Simulation summary

## monoclinic HfO2, interstitial Ni (Ni_{i}), charge +3, spin 1/2, about C1 symmetry, nucleus: O with 1 Ni at 1.83 Å and 3 Hf at 2.18 to 2.28 Å, 1.83 Å from the atom with the most spin
PBEsol on HSE06 geometries results
isotropic ¹⁷O hyperfine constant A_iso: -3.35 MHz
anisotropic ¹⁷O hyperfine coupling constant b (A∥ = a + 2b): 3.36 MHz
¹⁷O NQCC: -5.65 MHz
atomic spin population (Voronoi partitioning): 0.016 electrons

## alpha-quartz SiO2 [P3221], interstitial H next to interstitial O, charge 0, spin 1/2, about C1 symmetry, nucleus: O with 2 Si at 1.64 to 1.68 Å, 2.08 Å from the atom with the most spin
PBEsol on HSE06 geometries results
isotropic ¹⁷O hyperfine constant A_iso: -18.9 MHz
anisotropic ¹⁷O hyperfine coupling constant b (A∥ = a + 2b): -47.6 MHz
¹⁷O NQCC: 4.41 MHz
atomic spin population (Voronoi partitioning): 0.280 electrons

## corundum (Al2O3), complex of a Cl-for-O substitution and an O vacancy defect (Cl_{O}–Vac_{O}), charge 0, spin 1/2, about C1 symmetry, nucleus: O with 4 Al at 1.82 to 2.04 Å, 3.31 Å from the atom with the most spin
PBEsol on HSE06 geometries results
isotropic ¹⁷O hyperfine constant A_iso: -48.5 MHz
anisotropic ¹⁷O hyperfine coupling constant b (A∥ = a + 2b): -4.89 MHz
¹⁷O NQCC: 2.61 MHz
atomic spin population (Voronoi partitioning): 0.043 electrons